DFT results

transition-state theory on rev-vdW-DF2//r2SCAN+rVV10 (no better than guessing on published processes) run on uncovered TiN(100) compared with amorphous SiO2 having an OH density of 4.1 nm⁻², initial uptake of bis(tert-butylimido)bis(dimethylamido)molybdenum after the inhibitor aniline (100 Pa; a layer with a one-molecule gap in each cell wherever it stays), precursor at 10 Pa (remark: this method missed its lab check on sticking probabilities; first steps on ideal surfaces, not a film's selectivity; one patch of a glass that a learned potential made; the slab has a lower form; this approach missed its lab check on selectivity; uptake on SiO2 may be too high; uptake on TiN(100) is rough) finished: log₁₀ of the uptake selectivity ratio, TiN(100) over SiO2, at 150 °C = -27.9, log₁₀ of the uptake selectivity ratio, TiN(100) over SiO2, at 250 °C = -23.9, log₁₀ of the uptake selectivity ratio, TiN(100) over SiO2, at 350 °C = -21.1